triclinic C₇H₆ClN₃O₄S₂ (P1, triclinic), +0.5% isotropic strain within the (001) plane by HSE06+D3 → maximum first-shell O–neighbour separation r_max 1.427 Å
In3AsS3 (Cm) by GW (G0W0@r2SCAN) → energy at which optical absorption first reaches 10 per micrometre 3.091 eV, 589 nm reflectivity 21.29 %, index of refraction n for 589 nm light 2.710, imaginary refractive index (589 nm) 0.090, index of refraction n for 193 nm light 2.419, imaginary refractive index (193 nm) 2.006
monoclinic C₄HN₅ (P2₁/c, monoclinic) by r2SCAN+D3(BJ) → theoretical E_g^dir 4.229 eV
trigonal Nb₂TiTaC₄ (P3m1, trigonal) by r²SCAN → density 7.522 g/cc, ⟨d_NN⟩ 2.105 Å, lattice parameter a 3.646 Å, length of lattice vector c 8.874 Å, average Ta-site bond length (4 nearest neighbors) 2.125 Å